Simulation summary

1. fluorinated bixbyite In2O3(111), F areal density 3.4 × 10¹⁴ cm⁻², reaction In(dmae)* + 2 F* → In vacancy + InF2(dmae)(g) (dmae = 2-dimethylaminoethoxide) at a top In atom (originally bonded to 3 O and 3 F), lateral cell area of 1.78 nm²: HSE06-D3(BJ)//r²SCAN+rVV10 (remark: not checked against measurements) desorption energy of the etching product 6.05 eV